Computed values

r²SCAN+U gives rhombohedral B2 Ni1 O6 Pt1 [R-3, no. 148] a Ni local moment of 1.73 Bohr magnetons.
r²SCAN predicts that tetragonal Ag2 Mn1 Pd5 [I4/mmm, no. 139] has a Mn local moment of 4.20 Bohr magnetons.
r²SCAN+U gives PuF3 [P63/mmc] a Pu local moment of 4.48 Bohr magnetons.
r²SCAN+rVV10 gives trigonal Cl6 Li1 Na1 Pa1 [P-31c, no. 163] a Pa local moment of 0.93 Bohr magnetons.